Calculated properties

| Formula | Symmetry | System | Functional | Remark | Result | experiment |
|---|---|---|---|---|---|---|
| TiMo$_2$NbS$_8$ | #156 | Sb substitutional on Mo ($\mathrm{Sb_{Mo}}$) (site 2 of 2), 1 out of 6 | GFN1-xTB (tight binding) | doubtful: it relaxed to a cell whose proportions differ from the given one's by over 8% | density of states within about 0.4 eV of the Fermi level 0.607 states/eV per atom | - |
| FePtNi$_6$ | #123 | Co substitutional on Pt ($\mathrm{Co_{Pt}}$), 1 out of 4 | PBEsol | - | density of states within about 0.4 eV of the Fermi level 1.193 states/eV per atom; spin polarisation near the Fermi level -53.00 %; net spin moment of the cell 28.77 μB; largest spin moment on one atom 2.829 μB | - |
| LiBi | P4/mmm | Zn substituting for Li, 6.25% Zn | PBEsol | doubtful: differences from other cells or methods may come from unequal k-meshes, smearings or other settings | density of states within about 0.4 eV of the Fermi level 0.336 states/eV per atom | - |
| Sn$_4$S$_5$TeSe$_2$ | - | two-dimensional structure | PBEsol | doubtful | density of states within about 0.4 eV of the Fermi level 0.109 states/eV per atom | - |
| ZrVC2 | P4/mmm | neutral C vacancy (next to 2 V and 4 Zr), under +1.5% of biaxial strain in the (001) plane, 32-atom cell | PBEsol | - | density of states within about 0.4 eV of the Fermi level 0.436 states/eV per atom | - |
| TaTi$_4$C$_5$ | #166 | N substitutional on C ($\mathrm{N_{C}}$) (site 2 of 3), dopant: N, 20% | PBE | - | density of states within about 0.4 eV of the Fermi level 0.278 states/eV per atom | - |
| ordered Hf$_{0.5}$Zr$_{0.5}$N | #164 | Ti substitutional on Hf ($\mathrm{Ti_{Hf}}$), 1 out of 8 | PBEsol | - | density of states within about 0.4 eV of the Fermi level 0.268 states/eV per atom | - |
| BaPtP | P213 | neutral Pt vacancy, 24-atom cell | LDA | - | density of states within about 0.4 eV of the Fermi level 0.399 states/eV per atom | - |
| NbTi$_3$O$_8$ | #25 | - | r2SCAN | - | density of states within about 0.4 eV of the Fermi level 0.482 states/eV per atom | - |
| copper aluminum diselenide | #38 | In substitutional on Al ($\mathrm{In_{Al}}$), 1 out of 9 | PBE+rVV10L | - | density of states within about 0.4 eV of the Fermi level 0.205 states/eV per atom | - |
| Be$_2$MnCo | #225 | - | LDA | - | density of states within about 0.4 eV of the Fermi level 0.484 states/eV per atom; spin polarisation near the Fermi level -28.86 %; largest spin moment on one atom 2.346 μB | - |
| Ag | Fm-3m | - | r2SCAN | - | density of states within about 0.4 eV of the Fermi level 0.272 states/eV per atom; shear modulus (Hill average) 30.29 GPa; Young's modulus (Hill average) 82.82 GPa; elastic constant C11 125.6 GPa; elastic constant C12 93.01 GPa; elastic constant C44 45.83 GPa | shear modulus 28 GPa (approximate), Young's modulus 76 GPa (fcc, annealed), C11 122 GPa (cubic, 298 K), C12 90.7 GPa (fcc, single crystal, 298 K), C44 46.1 GPa (A1, single crystal, 298 K, adiabatic) |